At the MS-B86bl level, HgMg2Zn2SeTe4 (Cm) (remark: doubtful: it includes the strain energy of another functional's geometry) shows an E_f of -0.60 eV per atom.

According to r2SCAN+SOC, a neutral Ga-on-Mo antisite in Hf2MoGa5 (I4/mmm) (32-atom cell) has a DOS within ~0.4 eV of EF of 0.379 states/eV per atom.

According to HSE, P on the O site (site 2 of 3) in Cs₃HSe₂O₈ phase III (x_P = 3.12%) has a theoretical largest eigenvalue gap in the neighborhood of the Fermi level of 2.729 eV, a theoretical energy gap between occupied and unoccupied states of 2.729 eV, a total spin magnetic moment of the cell of 1 Bohr magnetons and a maximum local spin moment of 0.137 Bohr magnetons.

According to MGGAC, Ag on the Mg site in chalcopyrite magnesium germanium arsenide (1 out of 10) has a theoretical largest eigenvalue gap in the neighborhood of the Fermi level of 1.689 eV and a theoretical energy gap between occupied and unoccupied states of 0.000 eV.